Simulation summary

Cu on Ga's site in zinc-blende GaP (space group F-43m) (charge -2) was studied in r2SCAN meta-GGA, where its direction-independent on-site spring constant k of copper equals 6.8 eV/Å².
the gas-phase reaction Sn(CH2Ph)Cl3 → SnCl3 + CH2Ph was studied in CCSD(T)//PBE0-D3(BJ), where its BDE at 298 K equals 241.5 kJ mol⁻¹.
Within PBE0-D3(BJ)//ωB97X-D3(BJ), the ionizing collision of an electron with a free MoO2Cl molecule producing MoOCl + O⁺ + 2e (remark: not checked against measurements) is found to have a thermodynamic threshold (T = 0 K) of 19.85 eV.
Within PBE0-D3(BJ)//ωB97X-D3(BJ), dissociative ionization of gas-phase PbF4 by electron impact to give PbF3⁺ + F + 2e⁻ (remark: not checked against measurements) is found to have a thermodynamic threshold (T = 0 K) of 13.80 eV.
Within LAK on r²SCAN geometries, an O atom (neighbours Zn at 2.04 Å (which has 4 O), In at 2.16 Å (5 O), In at 2.25 Å (5 O), In at 2.27 Å (6 O); 2.88 Å from the defect) at an O vacancy (charge 0; the missing O was bonded to 2 In and 2 Ga; nearest metals Ga at 1.5 Å, Ga at 1.9 Å, In at 2.4 Å, In at 2.5 Å and Zn at 3.5 Å) in amorphous mixed oxide of indium, gallium and zinc in the atomic proportions 4:2:3 (remark: such values missed their lab check; a learned potential made the glass; it may ionize in a larger cell) is found to have a ¹⁷O quadrupolar coupling constant C_Q of -1.94 MHz and an asymmetry ηQ of the quadrupole coupling tensor of 0.39.
Within transition-state theory on rev-vdW-DF2//r²SCAN+rVV10, the reaction SiH3(nBu) → SiH2(nBu)* + H* (SiH3(nBu) = butylsilane) on bare TiN(100) (1.16 nm² cell, gas at 10 Pa) (remark: this method missed its lab check on sticking probabilities) is found to have an Arrhenius activation energy of the surface reaction starting from the adsorbed state at 250 °C of 0.95 eV, a log10(k/s⁻¹) from the adsorbed state at 250 °C of 5.3, a log10 of the rate constant of the reverse reaction in s⁻¹ at 250 °C of 9.3 and a decadic logarithm of the reaction probability per incident molecule at 250 °C of -5.9.
Within r²SCAN+rVV10, one NH3 molecule in amorphous SiO2 of low density (at one cell's lowest site, centred 2.32 Å from the nearest atom of the undisturbed glass, closest contact H to O 1.94 Å, at rest) (remark: the glass is a bond-switching model) is found to have a net Bader charge on the molecule of 0.07 e, a greatest distance between bonded atoms of the molecule of 1.025 Å, a maximum displacement magnitude among the glass matrix atoms of 0.29 Å and a strain energy of the glass network of 1.11 eV.
Within RPBE on r²SCAN geometries, W migration by the vacancy mechanism in NiAl (space group Pm-3m) (on Al's site, paired with a vacancy of Al) (remark: not checked against measurements) is found to have a vacancy–solute binding energy, positive for attraction of 0.31 eV.
Within r²SCAN-D4//ωB97X-D3(BJ), the loss of H⁻ from SiH2(OH2) on gas-phase electron attachment to leave neutral SiH(OH2) (remark: not checked against measurements) is found to have a thermodynamic threshold (T = 0 K) of 2.47 eV.
a zero-bias junction of w-Al0.67Sc0.33N(0001) with N-terminated ZrN(111) on both sides (8 cation planes thick, ordered alloy with zigzag chains of the rarer cation, rock-salt ZrN strained to fit the film, abrupt single-domain model) was studied in self-consistent HSE06 on r²SCAN+rVV10 geometries (remark: the same calculation in HSE06 missed its lab check; an electrode reconstructed; a hybrid is unreliable in the metal), where its electron Schottky barrier height with polarization pointing away from the interface equals 2.55 eV, its Schottky barrier for electrons ΦBn (P toward the contact) equals 1.67 eV, its hole Schottky barrier height with polarization pointing away from the interface equals 1.49 eV and its p-type Schottky barrier with polarisation pointing towards the interface equals 2.37 eV.
SiH4/Mo(110) was studied in r²SCAN+rVV10//rev-vdW-DF2 (remark: the same calculation in rev-vdW-DF2 missed its lab check on binding energies; some starts fell apart, so it may be short-lived), where its harmonic Gibbs free energy of adsorption at 10 Pa and 200 °C equals -1.69 eV, its harmonic Gibbs free energy of adsorption at 10 Pa and 300 °C equals -1.45 eV and its harmonic Gibbs free energy of adsorption at 10 Pa and 400 °C equals -1.22 eV.
a free-standing (001) slab of polar orthorhombic (Pca21) ZrO2 with 8 cation layers (polar axis c, with 1 × (OH⁻ added on the positive face and H⁺ added on the negative face) per 27 Å² cell) was studied in PBEsol on r²SCAN+rVV10 geometries (remark: not checked against measurements; rough, as the bare film leaves this phase), where its ΔE per surface charge pair added by H2O uptake, vs. the bare slab (negative if favorable) equals -1.059 eV.